Simulation summary

Compound; Symmetry; Case; Theory; Remark; Result
initially bare amorphous HfO2, after replacing 2.5 O per nm² by 2 Cl each; -; reaction O(surface) + Cl2(g) → 2 Cl(surface) + 1/2 O2(g), 1.20 nm² cell; r2SCAN+rVV10; "not checked against measurements; a rebuilt layer, which a real surface needn't reach; one patch of a glass that a learned potential made"; mean energy of reaction for building up this coverage from zero -1.50 eV
amorphous InGaZnO4 with a low mass density of 4.75 g cm⁻³; -; "Zn atom (with a share of the trapped electrons; neighbours O at 1.96 and 1.97 Å; nearest metal Ga at 2.40 Å; 4.02 Å from the defect) at an O vacancy holding one H (charge -1; as H on metal; the missing O was bonded to 1 Ga and 3 Zn; nearest metals Ga at 1.7 Å, Zn at 1.8 Å, Zn at 2.1 Å, Ga at 3.7 Å and In at 3.7 Å)"; r2SCAN; "such values missed their lab check; a learned potential made the glass; it may ionize in a larger cell; metals trap two of the electrons, and in HSE06 such forms are almost never as stable as charge +1"; "⁶⁷Zn quadrupolar coupling constant C_Q 34.1 MHz; quadrupolar asymmetry 0.60"
α-cristobalite SiO2(101) with 4.9 single Si-OH groups per nm²; -; "reaction O-SiMe3* + ZnEt2 → O-ZnEt* + SiMe3Et (inhibitor's displacement; following O-H* + SiMe3(NMe2) → O-SiMe3* + HNMe2; the grafted Si is bonded to one O of the surface), 1.63 nm² simulation cell"; HSE06-D3(BJ)//r2SCAN+rVV10; not checked against measurements; "adsorption energy prior to reaction, negative for binding -0.76 eV; E(separated products) − E(separated reactants) 0.14 eV; E_rxn with the gaseous product still adsorbed, relative to the separated reactants -0.48 eV; energy required to desorb the gaseous product 0.62 eV"
gaseous GaMe(AsH3); -; name: (arsine)(methyl)gallium; binary-encounter-Bethe (BEB) theory on Hartree-Fock orbitals with an ωB97M-V threshold; not checked against measurements; "k_ion (Maxwellian electrons, k_BT = 2 eV) 9.5e-16 m³/s; k_ion (Maxwellian electrons, k_BT = 3 eV) 5.1e-15 m³/s; k_ion (Maxwellian electrons, k_BT = 5 eV) 2.5e-14 m³/s; k_ion (Maxwellian electrons, k_BT = 10 eV) 1e-13 m³/s"
Ir(111) surface with a 1/4 ML (2×2) oxygen overlayer in fcc hollow sites; -; "Cl atom (in Cl3Si; bonded to Si, and to Ir of the surface) of reacted Si2Cl6 (split into Cl2Si (on Ir and O), Cl3OSi (with O from the slab, on Ir) and Cl (on Ir)), surface coverage 0.98 nm⁻²"; RPBE ΔSCF on r2SCAN+rVV10 geometries; "not checked against measurements; other products may be lower"; Cl 2p3/2 core-level shift (CLS) from Cl bound to Si in gas-phase Si2Cl6 after conversion to the vacuum scale by adding the adsorbate-free surface's work function -1.26 eV
amorphous In-Ga-O with In:Ga = 1:2; -; "O atom (bonded to 1 In and 2 Ga; 3.26 Å from the defect) at an O vacancy holding one H (charge +1; as H on metal; the missing O was bonded to 4 In; nearest metals In at 2.1 Å, In at 2.2 Å, In at 2.3 Å, Ga at 3.3 Å and In at 3.6 Å)"; LAK on r2SCAN geometries; "such values missed their lab check; a learned potential made the glass"; ¹⁷O quadrupole coupling constant (C_Q) 4.83 MHz
polar orthorhombic (Pca21) HfO2 with Ca on 6.25% of the cation sites and compensating vacancies on 3.12% of the O sites; -; (111) film at -2% biaxial strain, one quasi-random Hf30Ca2O62 cell; r2SCAN+rVV10; -; "crystallographic density 10.191 g/cm³; effective polar optical phonon frequency 316 cm-1"
MoSe2/H-WSTe heterobilayer (AbA CbC stacking, Janus layer S–W–Te, all listed bottom to top); -; stacking listed bottom to top, anions in uppercase, layers strained to a common in-plane lattice constant; optB86b-vdW; not checked against measurements; "dipole potential step (upper vacuum relative to lower vacuum) 1351.1 mV; ω_shear (rigid layers) 14.0 cm-1; rigid-layer breathing mode frequency 25.6 cm-1"
isolated slab with 8 metal-atom layers built from bulk ferroelectric Pca21 Hf0.5Zr0.5O2 in the (011) orientation; -; polar along c, Hf and Zr ordered in alternate layers, positive face with 4 adsorbed H2O minus 1 H⁺, negative face with 4 adsorbed H2O plus 1 H⁺, all per 37 Å²; r2SCAN+rVV10; "not checked against measurements; some molecules are loosely bound and turn easily; sensitive to the arrangement of H; the k-mesh can miss a band edge"; "electron affinity E_vac − E_C (bulk E_C, surface with positive bound polarization charge) 2.53 eV; electron affinity of the P− face measured from the bulk E_C 1.27 eV"
Ge(111) surface covered with adsorbed bromine; -; reaction H(g) + Br* → HBr(g) (abstraction by a radical) at a surface Ge atom, 1.25 nm² simulation cell; HSE06-D3(BJ)//r2SCAN+rVV10; not checked against measurements; "adsorption energy prior to reaction, negative for binding -0.02 eV; E(separated products) − E(separated reactants) -0.65 eV; E_rxn with the gaseous product still adsorbed, relative to the separated reactants -1.07 eV; energy required to desorb the gaseous product 0.42 eV"
diamond cubic Si; Fd-3m; B-S pair (B_Si–S_Si), charge 0, spin 1/2, about C3v symmetry, nucleus: Si with 1 S at 2.33 Å and 3 Si at 2.34 to 2.37 Å, 4.37 Å from the atom with the most spin, mean of 3 alike; r2SCAN on HSE06 geometries; probably depends on the cell's size; atomic spin population (Voronoi partitioning) 0.046 electrons
TiN(001)/a-Al2O3/TiN(001) (+5.2 O/nm²); -; "O atom (bonded to 1 Ti at 1.80 Å and 2 Al at 1.88 to 1.96 Å; 1.9 Å into the amorphous Al2O3 from the electrode's outer plane) in a stack"; LAK ΔSCF on r2SCAN geometries; "atoms' shifts narrowly missed their lab check; one small model of the interface; the stack has a lower, rebuilt form; the oxide's binding energies are probably too high"; E_B(O 1s) relative to E_F, calibrated to one measured peak 529.96 eV